Calculated properties

We ran r2SCAN on Sr4Mg5La (P4/mmm) and found that its mean atomic volume is 35.7 Å³ per atom.

When V5Mo3 (P4/mmm, #123) is calculated with r2SCAN+rVV10, the density of states within about 0.2 eV of the Fermi energy is 1.027 states/eV per atom.

We ran HSE06 on the (110) surface plane of Rh5Pt3 (P4/mmm, #123) (film 5.7 angstroms in thickness) (remark: doubtful: it includes the strain energy of another functional's geometry) and found that its specific surface energy is 2.34 J m⁻².

When Cd substituting for Au in Co2AuSi4 (R-3m) (1 in 4) is calculated with HSE06, the density of states within about 0.4 eV of the Fermi energy is 0.279 states/eV per atom.

When the (0001) surface plane of hexagonal YH3O3 (film 8.7 angstroms in thickness) is calculated with vdW-DF3-opt1 (remark: doubtful: it includes the strain energy of another functional's geometry), the specific surface energy is 0.88 J m⁻².

When Ba3Pd2Zn4 (C2/m, #12) is calculated with r2SCAN, the a is 12.15 angstrom, the cell parameter along the b axis is 4.476 angstrom and the c-axis lattice parameter is 9.142 angstrom.

When HfNi2Si2 (I4/mmm, #139) is calculated with HSE06, the density of states within about 0.4 eV of the Fermi energy is 0.338 states/eV per atom.

When AuTlSb (Pna21, #33) is calculated with r2SCAN, the density of states within about 0.4 eV of the Fermi energy is 0.264 states/eV per atom.

We ran SevenNet-l3i5 (machine-learned potential) on BaCaAg2Zn2 (P-3m1) and found that its bulk modulus B is 41 GPa.

We ran r2SCAN on N substituting for C (site 2 of 7) in Sn2Si6C7Ge (Cm) (1 in 14) and found that its density of states within about 0.4 eV of the Fermi energy is 0.114 states/eV per atom.

We ran HSE06 on ZrNbAl4 (F-43m, #216) and found that its density of states within about 0.4 eV of the Fermi energy is 0.337 states/eV per atom.

We ran HSE06 on the (100) surface of Cd3Hg2S4Se (I-4m2) (8.3 Å film) and found that its theoretical lowest direct bandgap is 1.780 eV.